First-principles data

triclinic C6H4ClNO2 [P1, no. 1], at 2 GPa by r2SCAN+D3(BJ) → lowest q = 0 optical phonon frequency ν_opt (minus sign if imaginary) 84.35 cm-1
tetragonal CSe2 (carbon diselenide) [P4_2/mnm, no. 136], at 2 GPa by rev-vdW-DF2 (remark: doubtful: the result may have an error that comes from the set-up or the analysis) → lowest q = 0 optical phonon frequency ν_opt (minus sign if imaginary) -96.98 cm-1
trigonal BiTlKH [P3m1, no. 156] by vdW-DF2 → lowest q = 0 optical phonon frequency ν_opt (minus sign if imaginary) 66.75 cm-1
monoclinic ordered Sn0.2Ge0.8O [C2/m, no. 12] by SevenNet-l3i5 (machine-learned potential) (remark: doubtful: it relaxed to a cell whose proportions differ from the given one's by over 8%) → lowest q = 0 optical phonon frequency ν_opt (minus sign if imaginary) -120.5 cm-1
orthorhombic PdPtCoCu [Pmmm, no. 47] by PET-OMat-S (machine-learned potential) → lowest q = 0 optical phonon frequency ν_opt (minus sign if imaginary) 106.9 cm-1
rhombohedral RhLaH6 [R-3m, no. 166] by vdW-DF3-opt1 → lowest q = 0 optical phonon frequency ν_opt (minus sign if imaginary) 84.50 cm-1
Cd3ZnSe2Te2 [R3m] by DFT-LDA → lowest q = 0 optical phonon frequency ν_opt (minus sign if imaginary) 22.92 cm-1
Cd2Zn8Se3STe6 [Pm] by Stillinger-Weber (force field) → lowest q = 0 optical phonon frequency ν_opt (minus sign if imaginary) 36.41 cm-1
rhombohedral Sc2MgSiS6 [R-3, no. 148] by DFT (PBEsol) → lowest q = 0 optical phonon frequency ν_opt (minus sign if imaginary) 116.5 cm-1
orthorhombic La2CaO4 [Cmcm, no. 63] by SevenNet-l3i5 (machine-learned potential) → lowest q = 0 optical phonon frequency ν_opt (minus sign if imaginary) -79.45 cm-1
rhombohedral ScNaTe2 [R-3m, no. 166] by r2SCAN meta-GGA → lowest q = 0 optical phonon frequency ν_opt (minus sign if imaginary) 92.38 cm-1
tetragonal CaBa2NAs [P4/mmm, no. 123] by PET-OMat-S (machine-learned potential) → lowest q = 0 optical phonon frequency ν_opt (minus sign if imaginary) -52.57 cm-1
trigonal S (elemental sulfur) [P3_221, no. 154] by DFT (PBEsol) → lowest q = 0 optical phonon frequency ν_opt (minus sign if imaginary) 111.7 cm-1
rhombohedral ZnNi3O7 [R-3, no. 148] by PET-MAD-S 1.6 (machine-learned potential) → lowest q = 0 optical phonon frequency ν_opt (minus sign if imaginary) 140.2 cm-1
Sr2WAgO6 [C2/m] by PET-MAD-S 1.6 (machine-learned potential) → lowest q = 0 optical phonon frequency ν_opt (minus sign if imaginary) 69.82 cm-1
trigonal Mn3MgSe2Te2 [P3m1, no. 156] by PET-OMat-S (machine-learned potential) → lowest q = 0 optical phonon frequency ν_opt (minus sign if imaginary) 30.08 cm-1